According to HSE, KNaSb2O4 in C2 (remark: doubtful: it includes the strain energy of another functional's geometry) has a mixing enthalpy with respect to C2/c KSbO2 and C2/c NaSbO2 of 8.581 meV atom⁻¹.